Simulation summary

When a (10-10)-cut slab of Ti2Rh3Cu (about 7 Å thick ({211} on the underlying cubic axes), with Mn for the outermost Cu) is calculated with r²SCAN, the net spin moment is 0.30 μB per atom.
We ran optB86b-vdW+SOC on MnAlSi in No. 129 and found that its net spin moment is 0.53 μB per atom.
We ran GGA-PBEsol on a (101)-oriented Nb5Cr4Fe surface in No. 123 (9.0 Å film) (remark: doubtful) and found that its net spin moment is 0.37 μB per atom.
We ran HSE on Cs2IrCl4Br2 in I4/mmm and found that its net spin moment is 0.11 μB per atom.
We ran r²SCAN on the (100) surface of Fe2Co5Ge in Pbam (9.7 Å film) and found that its net spin moment is 1.80 μB per atom.
We ran WC on Sc3FeRu2Si3 in Amm2 and found that its net spin moment is 0.03 μB per atom.
We ran HSE on MgLa2RhO6 in No. 14 and found that its net spin moment is 0.10 μB per atom.
We ran GGA-PBEsol on the (100) surface of MgHoSn in I4/mmm (4.4 Å film) and found that its net spin moment is 1.17 μB per atom.
When VCu8 in No. 139 is calculated with r2SCAN+D3(BJ)-ATM (remark: not the ground state), the net spin moment is 0.31 μB per atom.
When a (001)-oriented MnAu2Ag6 surface in No. 12 (6.0 Å film) is calculated with GGA-PBEsol, the net spin moment is 0.46 μB per atom.
When a (11-20)-oriented RbCeSe2 surface in No. 166 (4.3 Å film) is calculated with GGA-PBEsol, the net spin moment is 0.25 μB per atom.
We ran HISS on a (11-20)-oriented PdNiF6 surface in No. 148 (12.3 Å film) and found that its net spin moment is 0.25 μB per atom.
We ran HSE on the (100) surface of FeGe2 in I4/mcm (11.6 Å film) and found that its net spin moment is 0.71 μB per atom.
When a (100)-oriented CaMnIrGe2 surface in No. 119 (6.0 Å film) is calculated with DFT-LDA, the net spin moment is 0.65 μB per atom.
We ran HSE03 on MnCo2In in No. 225 and found that its net spin moment is 1.72 μB per atom.
When a (110)-oriented WIrCo2 surface in No. 63 (9.1 Å film) is calculated with r²SCAN, the net spin moment is 0.60 μB per atom.
We ran r²SCAN on CoAlO4 in No. 65 and found that its net spin moment is 0.33 μB per atom.
We ran HSE on a (10-10)-oriented HfZr2Co3 surface in No. 164 (7.7 Å film) (remark: doubtful) and found that its net spin moment is 0.40 μB per atom.
When ZrScCo4Al2 in No. 123 is calculated with HSE, the net spin moment is 0.58 μB per atom.
We ran HSE on the (010) surface of LiMnF4 in P21/c (11.6 Å film) and found that its net spin moment is 0.67 μB per atom.
When Heusler ErAg2In is calculated with r²SCAN, the net spin moment is 0.72 μB per atom.
When NaNiO2 in No. 14 is calculated with DFT-LDA, the net spin moment is 0.25 μB per atom.
We ran HSE on a (11-20)-oriented CoPdNi2 surface in No. 156 (7.7 Å film) (remark: doubtful: the run may have ended in a false, metastable or unconverged electronic or spin state) and found that its net spin moment is 1.05 μB per atom.
When a (110)-oriented inverse Heusler Mn2CoGe surface (4.0 Å film) is calculated with vdW-DF-cx (remark: doubtful: the run may have ended in a false, metastable or unconverged electronic or spin state), the net spin moment is 1.99 μB per atom.
When a (010)-oriented CoAl2TeO8 surface in No. 65 (9.5 Å film) is calculated with r²SCAN, the net spin moment is 0.08 μB per atom.
We ran HISS on a (110) film of Ti4RhAg (about 8 Å thick, with Cu for the outermost Rh) and found that its net spin moment is 0.37 μB per atom.
We ran GGA-PBEsol on VO2 in I41/amd and found that its net spin moment is 0.33 μB per atom.
When WCo5PtAl in No. 38 is calculated with r²SCAN, the net spin moment is 0.77 μB per atom.
When CoNiCu2 in No. 156 is calculated with r²SCAN, the net spin moment is 0.63 μB per atom.
We ran HSE on a (100)-oriented Co3PtNi2 surface in No. 12 (11.4 Å film) and found that its net spin moment is 1.41 μB per atom.
When MnZn6Ga6 in No. 12 is calculated with MVS, the net spin moment is 0.24 μB per atom.
We ran LDA+SOC on CoAl5 in P-3m1 and found that its net spin moment is 0.08 μB per atom.